DFT results

At the hybrid DFT (HSE06) level, Si on Hf's site in monoclinic HfO2 (space group P21/c) (charge -1, spin 1/2, about C1 symmetry, nucleus: O with 1 Si at 1.70 Å and 2 Hf at 2.13 Å, 1.7 Å from the atom with the most spin) shows an isotropic hyperfine parameter a for ¹⁷O of -31.2 MHz, a ¹⁷O dipolar hyperfine coupling T (A∥ = a_iso + 2T) of -7.84 MHz, a ¹⁷O NQCC of 2.64 MHz, an asymmetry parameter of the electric-field-gradient (EFG) tensor of 0.77, a N↑ − N↓ in the atom's Voronoi cell of 0.046 electrons and a site-projected net spin of s character (PAW sphere) of 0.004 electrons. At the hybrid DFT (HSE06) level, a complex of an interstitial fluorine atom and substitutional nitrogen on the oxygen site in low quartz (SiO2) (charge -1, spin 1/2, about C1 symmetry, nucleus: O with 2 Si at 1.60 to 1.63 Å, 2.74 Å from the atom with the most spin) shows an isotropic hyperfine parameter a for ¹⁷O of -0.12 MHz, a ¹⁷O dipolar hyperfine coupling T (A∥ = a_iso + 2T) of -1.50 MHz, a ¹⁷O NQCC of -5.27 MHz, an asymmetry parameter of the electric-field-gradient (EFG) tensor of 0.20, a N↑ − N↓ in the atom's Voronoi cell of 0.007 electrons and a spin-up minus spin-down p occupation in the atom's PAW sphere of 0.006 electrons.